β-Ga2O3, magnesium replacing gallium complexed with a native gallium interstitial (Mg_Ga–Ga_i), charge +1, spin 1/2, on the Ga site with 6 O at a mean 2.00 Å, about C1 symmetry, nucleus: Mg with 6 O at 2.01 to 2.17 Å, part of the defect, 3.22 Å from the atom with the most spin by HSE06 hybrid DFT (remark: this charge is never the stable one; the sign means little, as η is near 1) → ²⁵Mg nuclear quadrupole coupling constant -2.75 MHz, η_EFG 0.90
wurtzite-phase CdSe (P6_3mc) with an Br concentration of 2.4×10²⁰ cm⁻³ (1.39% of the Se sites), neutral dopants in a periodic supercell, lattice constants fixed at the undoped r2SCAN+rVV10 values, without SOC by r2SCAN meta-GGA (remark: the same calculation in HSE06 missed its lab check) → shift of the absorption onset to higher energy on filling the rigid bands of the undoped host with as many electrons 0.905 eV, optical effective mass for the same electron doping modeled by a rigid Fermi-level shift in the undoped host 0.260 m_0, unscreened plasma energy of the undoped host in the rigid-band approximation at the same electron concentration 1.14 eV
a-Sc2O3, one He atom, most stable site in a single supercell, center 2.48 Å from the nearest unperturbed host atom, shortest guest–host distance d(He–Sc) = 2.49 Å by rev-vdW-DF2 on r2SCAN+rVV10 geometries (remark: not checked against measurements; a learned potential made the glass) → E(host + dissolved gas) − E(host) − E(free gas) 0.28 eV
gas-phase dissociation RhCp(vtms)(CO)⁺ → RhCp(vtms) + CO⁺, vtms: vinyltrimethylsilane by ωB97M-V//ωB97X-D3(BJ) (remark: not checked against measurements) → dissociation energy at 0 K 9.01 eV